First-principles data

compound, system, method, remark, result
free-standing (111) slab of polar orthorhombic (Pca21) ZrO2 with 5 cation layers, "polarization along c, H2O adsorbed on both sides, 6 per side per 46 Å² surface cell", r2SCAN+rVV10, not checked against measurements; some molecules are loosely bound and turn easily; sensitive to the arrangement of H; the k-mesh can miss a band edge, surface ionization energy at the positive end of the polarization 4.48 eV; ionization energy (IE) at the face with negative polarization charge 7.22 eV; electron affinity (positive polarization face) 1.22 eV; EA of the negatively polarized surface 3.97 eV; theoretical energy band gap (counting any surface states) 3.25 eV
free-standing (100) slab of polar orthorhombic (Pca21) HfO2 with 6 cation layers, "polarization along c, HCl adsorbed on both sides, 2 per side per 25 Å² surface cell", one-shot HSE06 on r2SCAN+rVV10 orbitals and geometries, not checked against measurements; sensitive to the arrangement of H; the k-mesh can miss a band edge, ionization energy averaged over both surfaces 8.58 eV; mean electron affinity of the two faces 3.33 eV; theoretical energy band gap (counting any surface states) 5.25 eV
unsupported (100) nanosheet of 6 cation layers taken from the θ polymorph of Al2O3 (C2/m), "indexed using lattice parameters 11.8, 2.9 and 5.6 Å, applied biaxial strain of -2%, nothing adsorbed", r2SCAN+rVV10, not checked against measurements; the k-mesh can miss a band edge, ionization energy averaged over both surfaces 7.24 eV; mean electron affinity of the two faces 1.77 eV; theoretical energy band gap (counting any surface states) 5.46 eV
freestanding (101)-oriented tetragonal HfO2 (P42/nmc) thin film with a thickness of 6 cation layers, "indexed on a 3.6 × 3.6 × 5.2 Å cell, 1×2 cell, bare, doped with 2 La for Hf and 1 O vacancy per 89 Å² cell, dopants in the second cation layer", one-shot HSE06 on r2SCAN+rVV10 orbitals and geometries, not checked against measurements; the doped film is only metastable; the k-mesh can miss a band edge, ionization potential (IP) at the face nearest the dopants 7.79 eV; ionisation potential of the surface furthest from the dopants 7.89 eV; electron affinity (EA) at the face closest to the dopants 1.99 eV; electron affinity χ on the far side of the film 2.09 eV; theoretical energy band gap (counting any surface states) 5.81 eV
unsupported (001) slab of rutile TiO2 (space group P42/mnm) containing 9 cation layers, clean surface, one-shot HSE06 on r2SCAN+rVV10 orbitals and geometries, this method missed its lab check; the k-mesh can miss a band edge, ionisation energy I from bulk Ev (mean of top and bottom faces) 6.55 eV
free-standing (110) slab of polar orthorhombic (Pca21) Hf0.5Zr0.5O2 with 16 cation layers, "adsorbate-free, polar along c, Hf and Zr ordered in alternate layers", r2SCAN+rVV10, not checked against measurements; the k-mesh can miss a band edge, ionization energy averaged over both surfaces 5.83 eV; mean electron affinity of the two faces 1.83 eV; theoretical energy band gap (counting any surface states) 4.00 eV
a free-standing (101) film of 6 cation layers cut from tetragonal (P42/nmc) HfO2, "indexed on a 3.6 × 3.6 × 5.2 Å cell, bare, doped with 2 Nd for Hf and 1 O vacancy per 45 Å² cell, dopants in the outermost cation layer", one-shot HSE06 on r2SCAN+rVV10 orbitals and geometries, not checked against measurements; the doped film is only metastable; the k-mesh can miss a band edge; 4f levels left out, ionization potential (IP) at the face nearest the dopants 7.60 eV; ionisation potential of the surface furthest from the dopants 7.91 eV; electron affinity (EA) at the face closest to the dopants 1.85 eV; electron affinity χ on the far side of the film 2.16 eV; theoretical energy band gap (counting any surface states) 5.75 eV
unsupported 5-cation-layer slab model of the (100) surface of cubic fluorite CeO2 (Fm-3m), clean surface, r2SCAN+rVV10, not checked against measurements; the k-mesh can miss a band edge, ionization energy averaged over both surfaces 7.19 eV; mean electron affinity of the two faces 5.29 eV; theoretical energy band gap (counting any surface states) 1.90 eV
free-standing (100) film of 8 cation layers cut from body-centred tetragonal (P42/mnm) GaN, "Miller indices referred to a 5.5 × 5.5 × 3.2 Å cell, clean surface", one-shot HSE06 on r2SCAN+rVV10 orbitals and geometries, this method missed its lab check; the k-mesh can miss a band edge, ionisation energy I from bulk Ev (mean of top and bottom faces) 6.48 eV
isolated slab of 5 cation layers cut parallel to the (001) plane of β-Ga2O3 (space group C2/m), "Miller indices referred to a 12.2 × 3.0 × 5.8 Å cell, clean surface", one-shot HSE06 on r2SCAN+rVV10 orbitals and geometries, this method missed its lab check; the k-mesh can miss a band edge, depth of the bulk valence band maximum below the higher of the two surface vacuum levels 9.43 eV; bulk-referenced ionization potential on the side with the lower vacuum level 9.29 eV
freestanding (101)-oriented tetragonal HfO2 (P42/nmc) thin film with a thickness of 6 cation layers, "indexed on a 3.6 × 3.6 × 5.2 Å cell, 1×2 cell, bare, doped with 2 Y for Hf and 1 O vacancy per 89 Å² cell, dopants in the second cation layer", one-shot HSE06 on r2SCAN+rVV10 orbitals and geometries, not checked against measurements; the doped film is only metastable; the k-mesh can miss a band edge, ionization potential (IP) at the face nearest the dopants 7.63 eV; ionisation potential of the surface furthest from the dopants 8.00 eV; electron affinity (EA) at the face closest to the dopants 1.63 eV; electron affinity χ on the far side of the film 2.00 eV; theoretical energy band gap (counting any surface states) 6.00 eV